r2SCAN+rVV10 run on Sn-substituted Pca2₁ HfO₂, 25% of cation sites, σ = 0, Hf₂₄Sn₈O₆₄ SQS (one configuration), homogeneous P reversal through Pbcm, O anions traversing the metal planes finished: average displacement of the anions with respect to the cations = 0.764 Å, average effective charge carried by an anion during switching = -2.07 e
r2SCAN+rVV10 run on wurtzite AlN with Dy on 8.33% of the cation sites, stress-free, one quasi-random Al44Dy4N48 cell, uniform polarization reversal through the layered hexagonal structure finished: average displacement of the anions with respect to the cations = 1.165 Å, average effective charge carried by an anion during switching = -2.98 e
r2SCAN+rVV10 run on Ga,Ta-codoped polar orthorhombic Hf₀.₅Zr₀.₅O₂ (Pca2₁) with 12.5% Ga and 12.5% Ta on the cation sites, σ = 0, Hf₁₂Zr₁₂Ga₄Ta₄O₆₄ SQS (one configuration), homogeneous P reversal through Pbcm, O anions traversing the metal planes finished: average displacement of the anions with respect to the cations = 0.814 Å, average effective charge carried by an anion during switching = -2.03 e
r2SCAN+rVV10 run on polar orthorhombic (Pca21) HfO2 with uncompensated vacancies on 1.56% of the O sites, (111) film at 0% biaxial strain, Hf32O63 cell, uniform polarization reversal with the polar and spacer layers swapping roles finished: average displacement of the anions with respect to the cations = 0.577 Å, average effective charge carried by an anion during switching = -1.98 e
r2SCAN+rVV10 run on polar Pca2₁ phase of HfO₂ with 3.12 cat.% Mg and compensating vacancies on 1.56% of O sites, (001) epitaxial film, biaxial strain of 0%, alloy modelled by one Hf₃₁MgO₆₃ SQS, spatially uniform switching by oxygen transit through the metal planes, via Pbcm finished: average displacement of the anions with respect to the cations = 0.696 Å, average effective charge carried by an anion during switching = -2.02 e
r2SCAN+rVV10 run on Sn-substituted Pca2₁ Hf₀.₅Zr₀.₅O₂, 18.8% of cation sites, zero stress, one Hf₁₃Zr₁₃Sn₆O₆₄ SQS supercell, coherent switching path through the t-phase finished: average displacement of the anions with respect to the cations = 0.512 Å, average effective charge carried by an anion during switching = -1.91 e
r2SCAN+rVV10 run on polar Pca2₁ phase of HfO₂ with 9.38 cat.% Pb and compensating vacancies on 4.69% of O sites, σ = 0, Hf₂₉Pb₃O₆₁ SQS (one configuration), homogeneous P reversal through Pbcm, O anions traversing the metal planes finished: average displacement of the anions with respect to the cations = 0.658 Å, average effective charge carried by an anion during switching = -2.11 e
r2SCAN+rVV10 run on polar Pca2₁ phase of Hf₀.₅Zr₀.₅O₂ with 6.25 cat.% Y and compensating vacancies on 1.56% of O sites, (111) epitaxial film, biaxial strain of -2%, alloy modelled by one Hf₁₅Zr₁₅Y₂O₆₃ SQS, spatially uniform switching by oxygen transit through the metal planes, via Pbcm finished: average displacement of the anions with respect to the cations = 0.679 Å, average effective charge carried by an anion during switching = -2.02 e
r2SCAN+rVV10 run on Hf₀.₅Zr₀.₅O₂ in the polar orthorhombic Pca2_1 structure with Y replacing 3.12% and Gd replacing 3.12% of the cations, charge-balanced by vacancies on 1.56% of the O sites, stress-free boundary conditions, one quasirandom Hf₁₅Zr₁₅YGdO₆₃ simulation cell, whole-cell polarization switching that swaps polar and spacer layers finished: average displacement of the anions with respect to the cations = 0.532 Å, average effective charge carried by an anion during switching = -1.96 e
r2SCAN+rVV10 run on polar Pca2₁ phase of Hf₀.₅Zr₀.₅O₂ with 6.25 cat.% Gd and compensating vacancies on 1.56% of O sites, (001) epitaxial film, biaxial strain of +1%, alloy modelled by one Hf₁₅Zr₁₅Gd₂O₆₃ SQS, spatially uniform switching by oxygen transit through the metal planes, via Pbcm finished: average displacement of the anions with respect to the cations = 0.714 Å, average effective charge carried by an anion during switching = -2.05 e
r2SCAN+rVV10 run on polar orthorhombic (Pca21) ZrO2 with Ge on 6.25% of the cation sites, (111) film at +1% biaxial strain, one quasi-random Zr30Ge2O64 cell, uniform polarization reversal through the tetragonal structure finished: average displacement of the anions with respect to the cations = 0.445 Å, average effective charge carried by an anion during switching = -1.94 e
r2SCAN+rVV10 run on polar orthorhombic (Pca21) HfO2 with Y on 3.12% of the cation sites and Ta on 3.12% of the cation sites, stress-free, one quasi-random Hf30YTaO64 cell, uniform polarization reversal with oxygen crossing the cation planes, through Pbcm finished: average displacement of the anions with respect to the cations = 0.690 Å, average effective charge carried by an anion during switching = -2.04 e
r2SCAN+rVV10 run on polar Pca2₁ phase of HfO₂ with 3.12 cat.% Ca and compensating vacancies on 1.56% of O sites, (111) epitaxial film, biaxial strain of 0%, alloy modelled by one Hf₃₁CaO₆₃ SQS, spatially uniform switching by oxygen transit through the metal planes, via Pbcm finished: average displacement of the anions with respect to the cations = 0.694 Å, average effective charge carried by an anion during switching = -2.03 e
r2SCAN+rVV10 run on wurtzite-structure Al₀.₆₇Sc₀.₃₃N containing 8.33 at.% magnesium and 8.33 at.% titanium relative to total cations, unstressed, one Al₂₄Sc₁₆Ti₄Mg₄N₄₈ SQS, uniform polarity inversion across the flat-layer hexagonal state finished: average displacement of the anions with respect to the cations = 0.917 Å, average effective charge carried by an anion during switching = -3.10 e
r2SCAN+rVV10 run on wurtzite AlN with La on 16.7% of the cation sites, with the dopants filling adjacent basal planes in turn, stress-free, Al40La8N48 cell, uniform polarization reversal through the layered hexagonal structure finished: average displacement of the anions with respect to the cations = 1.283 Å, average effective charge carried by an anion during switching = -2.80 e
r2SCAN+rVV10 run on polar Pca2₁ phase of HfO₂ with 3.12 cat.% Ba and compensating vacancies on 1.56% of O sites, (001) layer under equibiaxial strain of -3%, one Hf₃₁BaO₆₃ special quasi-random cell, domain-wall-free polarization reversal through the tetragonal phase finished: average displacement of the anions with respect to the cations = 0.564 Å, average effective charge carried by an anion during switching = -2.05 e
r2SCAN+rVV10 run on polar Pca2₁ phase of Hf₀.₅Zr₀.₅O₂ with 6.25 cat.% La and compensating vacancies on 1.56% of O sites, (001) film, -2% biaxial strain, Hf₁₅Zr₁₅La₂O₆₃ SQS cell, homogeneous polarization switching with polar and spacer layers interchanged finished: average displacement of the anions with respect to the cations = 0.573 Å, average effective charge carried by an anion during switching = -2.03 e
r2SCAN+rVV10 run on Hf₀.₅Zr₀.₅O₂ in the polar orthorhombic Pca2_1 structure with La replacing 3.12% and Y replacing 3.12% of the cations, charge-balanced by vacancies on 1.56% of the O sites, stress-free boundary conditions, one quasirandom Hf₁₅Zr₁₅LaYO₆₃ simulation cell, whole-cell polarization switching that swaps polar and spacer layers finished: average displacement of the anions with respect to the cations = 0.527 Å, average effective charge carried by an anion during switching = -1.95 e
r2SCAN+rVV10 run on polar Pca2₁ phase of HfO₂ with 12.5 cat.% Lu and compensating vacancies on 3.12% of O sites, σ = 0, Hf₂₈Lu₄O₆₂ SQS (one configuration), homogeneous P reversal through Pbcm, O anions traversing the metal planes finished: average displacement of the anions with respect to the cations = 0.752 Å, average effective charge carried by an anion during switching = -2.02 e
r2SCAN+rVV10 run on polar Pca2₁ phase of ZrO₂ with 6.25 cat.% Y and compensating vacancies on 1.56% of O sites, (111) epitaxial film, biaxial strain of -1%, alloy modelled by one Zr₃₀Y₂O₆₃ SQS, spatially uniform switching by oxygen transit through the metal planes, via Pbcm finished: average displacement of the anions with respect to the cations = 0.705 Å, average effective charge carried by an anion during switching = -2.01 e
r2SCAN+rVV10 run on Si-doped polar orthorhombic (Pca2_1) ZrO₂ with Si on 3.12% of the cation sites and uncompensated vacancies on 3.12% of the O sites, σ = 0, Zr₃₁SiO₆₂ SQS (one configuration), homogeneous P reversal through Pbcm, O anions traversing the metal planes finished: average displacement of the anions with respect to the cations = 0.737 Å, average effective charge carried by an anion during switching = -2.07 e
r2SCAN+rVV10 run on Ti-substituted Pca2₁ ZrO₂, 6.25% of cation sites, (001) film, +3% biaxial strain, Zr₃₀Ti₂O₆₄ SQS cell, homogeneous polarization switching with polar and spacer layers interchanged finished: average displacement of the anions with respect to the cations = 0.420 Å, average effective charge carried by an anion during switching = -1.83 e
r2SCAN+rVV10 run on Te-substituted Pca2₁ Hf₀.₅Zr₀.₅O₂, 3.12% of cation sites, stress-free boundary conditions, one quasirandom Zr₁₆Hf₁₅TeO₆₄ simulation cell, whole-cell polarization switching that swaps polar and spacer layers finished: average displacement of the anions with respect to the cations = 0.567 Å, average effective charge carried by an anion during switching = -1.92 e
r2SCAN+rVV10 run on C-substituted Pca2₁ ZrO₂, 6.25% of cation sites, zero stress, one Zr₃₀C₂O₆₄ SQS supercell, coherent switching path through the t-phase (remark: the tetragonal structure is distorted) finished: average displacement of the anions with respect to the cations = 0.530 Å, average effective charge carried by an anion during switching = -1.98 e